First-principles data

| Crystal | Space group | Theory | Result |
|---|---|---|---|
| BaLaBi2S6 | P21/c | r2SCAN+rVV10 | elastic stiffness constant C11 82.3 GPa; elastic stiffness constant C12 27.4 GPa; elastic stiffness constant C13 43.4 GPa; elastic stiffness constant C22 92.5 GPa; elastic stiffness constant C23 41.6 GPa; elastic stiffness constant C33 86.2 GPa |
| TlInSn2Br6 | R3 | r2SCAN+rVV10 | thallium electric field gradient (Vzz) 2.46 ×10²¹ V/m²; electric field gradient asymmetry η at the thallium nucleus 0.00; indium electric field gradient (Vzz) -1.46 ×10²¹ V/m²; electric field gradient asymmetry η at the indium nucleus 0.00; In NQCC (absolute value) 27.3 MHz; highest NQR transition frequency for In 4.54 MHz |